{"formula": "Y₃Cu₄Si₂ (yttrium copper silicide)", "sg": "C2/m, monoclinic", "case": "(001)-oriented surface, 23.0 Å film", "xc": "GAM", "remark": "doubtful: the cells may differ in a second way, such as a distortion that only some of them made, so their differences needn't come from the stated change", "density of states within about 0.2 eV of the Fermi level [states/eV per atom]": 0.557}